Computed values

crystal; theory; remark; thermochemical threshold energy at 0 K [eV]
ionizing collision of an electron with a free NbF2Cl2 molecule producing NbFCl2 + F⁺ + 2e; r2SCAN-D4//ωB97X-D3(BJ); not checked against measurements; 23.21
the gas-phase dissociative ionization e⁻ + MoF5(NHtBu) → MoF4(NHtBu) + F⁺ + 2 e⁻; PBE0-D3(BJ)//ωB97X-D3(BJ); not checked against measurements; 20.56